Simulation summary

compound	space group	theory	atomic volume [Å^3/atom]
Ga3NAs2	Imm2	DFT (PBE)	19.1
Ba3CaZr4O12	P-42m	SevenNet-l3i5+D3(BJ) (machine-learned potential)	14.7